First-principles data

ZrB2 (space group P6/mmm), Ag migration by the interstitial mechanism by r2SCAN (remark: not checked against measurements; may not be converged with the cell's size; a lower path may be missing) → formation energy of the highest transition state for Ag migration, referenced to bulk Ag 13.58 eV